Simulation summary

Crystal & System & Theory & Result \\
\hline
clean (111) surface of Cu & reaction SiH2* → SiH* + H* (further dissociation; following SiH4 → SiH3* + H* and then SiH3* → SiH2* + H*; the grafted Si is bonded to three Cu of the surface), 0.88 nm² surface cell & r²SCAN+rVV10 & transition-state interatomic distance of the Si–H bond broken in the reaction 2.02 Å; lower bound on the imaginary frequency of the transition state 416 cm⁻¹ \\
otherwise hydrogen-terminated Ge(001) 2x1 surface & reaction SiH3* + H* → SiH2* + H2(g) (elimination from an adsorbed fragment; the group's H leaves with the other site's H) at neighbouring atoms of two dimers in one row (Ge-SiH3 and Ge-H), 2.56 nm² surface cell & r²SCAN+rVV10 & transition-state interatomic distance of the Si–H bond broken in the reaction 2.53 Å; transition-state interatomic distance of the Ge–H bond broken in the reaction 2.56 Å; lower bound on the imaginary frequency of the transition state 218 cm⁻¹ \\